## NbTaAsSb (space group Pc)
PET-OMat-S (machine-learned potential) results
VRH shear modulus G: 71.06 GPa
aggregate Young's modulus Y (VRH): 183.4 GPa

## CuCo (space group P-3m1)
MACE-MPA-0 (machine-learned potential) results
VRH shear modulus G: 62.98 GPa
aggregate Young's modulus Y (VRH): 166.8 GPa
C11: 261.5 GPa
C12: 136.0 GPa
C13: 87.11 GPa
C33: 284.4 GPa